DFT results

Q: What does r²SCAN+U+rVV10 give for triclinic C6H12K2MnN8O16 in P-1?
A: The mean K Bader volume is 19.3 Å³, the mean Mn Bader volume is 10.0 Å³, the mean C Bader volume is 7.3 Å³, the mean O Bader volume is 16.8 Å³, the mean N Bader volume is 9.7 Å³ and the mean H Bader volume is 1.8 Å³.

Q: What does r²SCAN give for trigonal Ba2In4Sr3 in P-3m1?
A: The mean Ba Bader volume is 33.0 Å³, the mean Sr Bader volume is 24.7 Å³ and the mean In Bader volume is 50.9 Å³.

Task: estimate the r²SCAN result for orthorhombic BaPd2Zn3 in Cmcm.
Answer: mean Ba Bader volume 27.1 Å³, mean Pd Bader volume 21.1 Å³ and mean Zn Bader volume 16.8 Å³

Task: estimate the r²SCAN result for orthorhombic Ce2LaLiN4 in Cmcm.
Answer: mean Li Bader volume 2.9 Å³, mean La Bader volume 20.3 Å³, mean Ce Bader volume 16.5 Å³ and mean N Bader volume 15.7 Å³

Task: estimate the r²SCAN+U result for NaPuMoO4(SO4) in I-4.
Answer: mean Na Bader volume 8.7 Å³, mean Pu Bader volume 17.9 Å³, mean Mo Bader volume 9.9 Å³, mean S Bader volume 3.3 Å³ and mean O Bader volume 14.2 Å³

Task: estimate the r²SCAN result for tetragonal Co4Sc3Ti in P4/mmm.
Answer: mean Sc Bader volume 10.6 Å³, mean Ti Bader volume 10.3 Å³ and mean Co Bader volume 19.3 Å³

Q: What does r²SCAN+U+rVV10 give for trigonal CeFeI6 in P-31m?
A: The mean Ce Bader volume is 20.0 Å³, the mean Fe Bader volume is 13.2 Å³ and the mean I Bader volume is 47.2 Å³.

Task: estimate the r²SCAN result for tetragonal Co2Pt3 in I4/mmm.
Answer: mean Co Bader volume 9.8 Å³ and mean Pt Bader volume 16.4 Å³

Q: What does r²SCAN+U give for triclinic LiNpO6P in P-1?
A: The mean Li Bader volume is 3.4 Å³, the mean Np Bader volume is 14.9 Å³, the mean P Bader volume is 2.8 Å³ and the mean O Bader volume is 16.3 Å³.

Task: estimate the r²SCAN result for orthorhombic AgPd4Pt in Fddd.
Answer: mean Pd Bader volume 15.1 Å³, mean Pt Bader volume 17.2 Å³ and mean Ag Bader volume 14.5 Å³

Q: What does r²SCAN+rVV10 give for monoclinic AcMgRbSe3 in P21/m?
A: The mean Rb Bader volume is 29.6 Å³, the mean Mg Bader volume is 6.6 Å³, the mean Ac Bader volume is 26.3 Å³ and the mean Se Bader volume is 45.4 Å³.

Task: estimate the r²SCAN+U result for triclinic CoO6PdSr2 in P-1.
Answer: mean Sr Bader volume 15.4 Å³, mean Co Bader volume 7.2 Å³, mean Pd Bader volume 10.3 Å³ and mean O Bader volume 11.9 Å³